| Crystal | Space group | Theory | Hill-averaged shear modulus G_H [GPa] | E_VRH [GPa] | C11 [GPa] | C12 [GPa] | C13 [GPa] | C33 [GPa] |
|---|---|---|---|---|---|---|---|---|
| MnFe2Zn4 | R-3m, no. 166 | MACE-MPA-0 (machine-learned potential) | 28.43 | 77.81 | 185.8 | 70.19 | 44.42 | 199.3 |
| ScRh2Cu | P4/mmm, no. 123 | PET-OMat-S (machine-learned potential) | 55.46 | 148.3 | 207.2 | 112.0 | 137.2 | 181.7 |